Simulation summary

Q: What does r2SCAN+U give for trigonal NaSrPuCl₆ [P3̄1c, trigonal]?
A: The mean Bader charge on sodium atoms is 0.89 e, the mean Bader charge on strontium atoms is 1.66 e, the mean Bader charge on plutonium atoms is 2.08 e and the mean Bader charge on chlorine atoms is -0.77 e.

Task: estimate the r2SCAN shifted to the HSE06 gap + spin-orbit coupling result for triclinic NaBi₃O₂(AsO₄)₂ [P1, triclinic].
Answer: E_onset (direct absorption, α = 1/μm) 4.00 eV, calculated absorption edge offset above Eg 0.36 eV, E_onset (direct absorption, α = 10/μm) 4.44 eV, 589 nm absorption coefficient due to k-conserving transitions 0.00 per μm and η_max of an ideal 0.5 μm thick solar cell (direct transitions only) 0.2 %

Q: What does r2SCAN give for orthorhombic Y₂PdSi [Amm2, orthorhombic]?
A: The imaginary part of the dielectric constant due to interband transitions at 0.5 eV is 32, the imaginary part of the dielectric constant due to interband transitions at 0.75 eV is 39, the imaginary part of the dielectric constant due to interband transitions at 1 eV is 32, the imaginary part of the dielectric constant due to interband transitions at 1.25 eV is 29, the imaginary part of the dielectric constant due to interband transitions at 1.5 eV is 20 and the imaginary part of the dielectric constant due to interband transitions at 2 eV is 18.

Q: What does r2SCAN give for rhombohedral La₃PdPt₂ [R3̄c, rhombohedral]?
A: The absorption cross section per particle volume (C_abs/V) for a small sphere immersed in water, 400 to 700 nm is 22 μm²/μm³ and the absorption cross section per particle volume (C_abs/V) for a small sphere immersed in water, 700 to 1350 nm is 6.9 μm²/μm³.

Q: What does r2SCAN give for monoclinic Ca₃Mg₄Cu₂ [C2/m, monoclinic]?
A: The intensity reflection coefficient at 450 nm is 71 %, the intensity reflection coefficient at 550 nm is 78 %, the intensity reflection coefficient at 633 nm is 79 % and the intensity reflection coefficient at 650 nm is 79 %.

Task: estimate the r2SCAN result for tetragonal AgMnOTe [P4/nmm, tetragonal].
Answer: log-log slope of magnetic moment versus volume 0.21 and bulk modulus of elasticity 56.6 GPa

Task: estimate the r2SCAN result for cubic Zr₄Os₂C [Fd3̄m, cubic].
Answer: EFG tensor eigenvalue Vzz for C 0.45 ×10²¹ V/m² and (Vxx − Vyy)/Vzz at the C site 0.00

Q: What does r2SCAN+rVV10 shifted to the HSE06 gap give for trigonal (CH₃NH₃)₂KRuBr₆ [P3̄m1, trigonal]?
A: The no(589 nm) is 2.19 and the refractive index along the c axis at 589 nm is 1.88.

Q: What does r2SCAN give for Hf5Ru4Al [P4/mmm]?
A: The absorption cross section per particle volume (C_abs/V) for a small sphere immersed in water, 400 to 700 nm is 11 μm²/μm³ and the absorption cross section per particle volume (C_abs/V) for a small sphere immersed in water, 700 to 1350 nm is 4.5 μm²/μm³.

Q: What does r2SCAN give for monoclinic Ti₄IrAl [C2/m, monoclinic]?
A: The total DOS at the Fermi energy calculated with SOC is 0.65 per eV per atom and the SOC-corrected cohesive energy is 5.28 eV atom⁻¹.

Q: What does r2SCAN give for hexagonal ThHg₂ [P6₃/mmc, hexagonal]?
A: The Drude plasma energy ħΩ_p is 1.75 eV, the rms band velocity at the Fermi level is 3.25 ×10⁵ m/s, the ρλ is 67.1 ×10⁻¹⁶ Ω m², the lowest plasma frequency ωp is 1.42 eV, the largest intraband plasma frequency is 1.90 eV and the electrical resistivity times electron mean free path (ρ·λ) for transport along the best axis is 62.9 ×10⁻¹⁶ Ω m².

Q: What does r2SCAN give for Dy4FeGa12 [Im-3m]?
A: The Drude plasma energy ħΩ_p is 4.01 eV, the rms band velocity at the Fermi level is 6.39 ×10⁵ m/s, the ρλ is 21.0 ×10⁻¹⁶ Ω m² and the degree of transport spin polarisation is -23 %.

Task: estimate the r2SCAN + spin-orbit coupling result for monoclinic Na₄NiU₃N₈ [C2/m, monoclinic].
Answer: SOC-corrected r2SCAN band gap 0.50 eV

Q: What does r2SCAN give for tetragonal Na₂SrNp₂O₇ [I4/mmm, tetragonal]?
A: The density-of-states mass of conduction electrons is 11 mₑ, the effective DOS Nc (T = 300 K) is 9.8e+20 cm^-3, the energy difference from the first conduction band to the next with the same spin is 0.02 eV, the hole eff. mass is 3.1 mₑ, the valence band DOS mass is 4.1 mₑ and the Nv at 300 K is 2.1e+20 cm^-3.

Q: What does r2SCAN+rVV10 give for orthorhombic NpBr₃ [Cmcm, orthorhombic]?
A: The effective hole mass parallel to a is 2.5 mₑ and the mh* (∥ b) is 40 mₑ.

Q: What does r2SCAN give for monoclinic Ag₂SnF₆ [P2₁/c, monoclinic]?
A: The elastic stiffness C44 is 8.0 GPa, the elastic stiffness C55 is 7.9 GPa, the elastic stiffness C66 is 6.7 GPa, the elastic stiffness C15 is 4.8 GPa, the elastic stiffness C25 is 3.3 GPa and the elastic stiffness C35 is 2.2 GPa.

Task: estimate the r2SCAN result for orthorhombic Ca₂PdGa₃ [Fmmm, orthorhombic].
Answer: real part ε1 of the complex permittivity for 633 nm light -5.6 and Im(ε) at 633 nm 12

Task: estimate the r2SCAN+U result for monoclinic MgFeSi₂O₆ [C2/c, monoclinic].
Answer: elastic stiffness C11 205 GPa, elastic stiffness C12 91.8 GPa, elastic stiffness C13 95.9 GPa, elastic stiffness C22 162 GPa, elastic stiffness C23 79.2 GPa and elastic stiffness C33 221 GPa

Task: estimate the r2SCAN+U result for orthorhombic BaFe₂Nb₂O₉ [Fmm2, orthorhombic].
Answer: closest Fe–O contact distance 1.79 Å, closest Nb–O contact distance 1.89 Å and closest Ba–O contact distance 2.76 Å

Task: estimate the r2SCAN+rVV10 result for orthorhombic FrYbCdTe₃ [Cmcm, orthorhombic].
Answer: 5d orbital population per Yb atom (occupied states) 2.0, 4f orbital population per Yb atom (occupied states) 13.5, occupied Yb 4f band center relative to the Fermi level -1.20 eV, 4d orbital population per Cd atom (occupied states) 10, occupied Cd 4d band center relative to the Fermi level -8.35 eV and 5s orbital population per Te atom (occupied states) 1.7

Task: estimate the r2SCAN+rVV10 result for orthorhombic CsCdAuS₂ [Cmme, orthorhombic].
Answer: conduction-band effective mass 0.41 mₑ

Task: estimate the r2SCAN result for LaCu2AsN [Cmcm].
Answer: EFG tensor eigenvalue Vzz for N 5.08 ×10²¹ V/m², (Vxx − Vyy)/Vzz at the N site 0.28, size of the N NMR quadrupolar coupling CQ 2.51 MHz and highest N NQR frequency 2.06 MHz

Task: estimate the r2SCAN result for orthorhombic CrAu₈In₂ [Immm, orthorhombic].
Answer: total DOS at the Fermi energy calculated with SOC 0.33 per eV per atom

Task: estimate the r2SCAN+rVV10 shifted to the HSE06 gap result for hexagonal CsAgTe [P6̄m2, hexagonal].
Answer: n∞ 2.47, high-frequency dielectric constant 6.10, index of refraction n for 589 nm light 2.72, optical anisotropy Δn in the long-wavelength limit 0.517, double refraction for 589 nm light 0.721 and E_onset (direct absorption, α = 1/μm) 1.51 eV